DFT results

## monoclinic Ce2VO2Se2 (C2/m)
r²SCAN results
formation enthalpy: -2.68 eV atom⁻¹

## monoclinic TlFeCl3 (C2/c)
r2SCAN+U+rVV10 results
formation enthalpy: -1.21 eV atom⁻¹

## RbKPuF6 (P-31c)
r²SCAN results
formation enthalpy: -3.51 eV atom⁻¹

## tetragonal MgCuSi (P4/nmm)
r²SCAN results
formation enthalpy: -0.16 eV atom⁻¹

## cubic TbTl3 (Pm-3m)
r²SCAN results
formation enthalpy: -0.32 eV atom⁻¹
lab value: formation enthalpy -34.08 kcal/mol (AuCu3 type, 298 K, DTA)

## CuC5O2N2H3Br (Pmc21)
r2SCAN+rVV10 results
formation enthalpy: -0.26 eV atom⁻¹

## SrMg3SiN4 (I41/a)
r²SCAN results
formation enthalpy: -1.18 eV atom⁻¹

## orthorhombic La3Pd2In9 (Immm)
r²SCAN results
formation enthalpy: -0.64 eV atom⁻¹

## Na4P2O7 (P212121)
r²SCAN results
formation enthalpy: -2.42 eV atom⁻¹
lab value: formation enthalpy -3182 kJ/mol (298.15 K)

## monoclinic Na2Zn3GeP4 (Cm)
r²SCAN results
formation enthalpy: -0.40 eV atom⁻¹

## CaNi2Pt (R-3m)
r²SCAN results
formation enthalpy: -0.40 eV atom⁻¹

## rhombohedral K3MnIn3Br8 (R-3m)
r2SCAN+U+rVV10 results
formation enthalpy: -1.29 eV atom⁻¹

## Mg3Pt2 (Immm)
r²SCAN results
formation enthalpy: -0.80 eV atom⁻¹

## monoclinic LaCe2O4Br (P2/m)
r2SCAN+U results
formation enthalpy: -3.58 eV atom⁻¹

## hexagonal Zr4InGaN2 (P-6m2)
r²SCAN results
formation enthalpy: -1.25 eV atom⁻¹

## Ba2CuAuN (P21/m)
r2SCAN+rVV10 results
formation enthalpy: -0.54 eV atom⁻¹

## SnIrO4 (Cmmm)
r²SCAN results
formation enthalpy: -1.31 eV atom⁻¹

## BiInO3 (C2/c)
r²SCAN results
formation enthalpy: -1.54 eV atom⁻¹

## orthorhombic CsIn2Sn2Br7 (Imm2)
r2SCAN+rVV10 results
formation enthalpy: -0.97 eV atom⁻¹

## BiSnIrO6 (P-31c)
r²SCAN results
formation enthalpy: -1.25 eV atom⁻¹

## monoclinic La2Mg2In (C2/m)
r²SCAN results
formation enthalpy: -0.30 eV atom⁻¹

## 4H-Au
r²SCAN results
formation enthalpy: 0.00 eV atom⁻¹

## orthorhombic Nb14RhZn (Cmmm)
r²SCAN results
formation enthalpy: -0.07 eV atom⁻¹

## ScZr5Ga3 (P63/mcm)
r²SCAN results
formation enthalpy: -0.49 eV atom⁻¹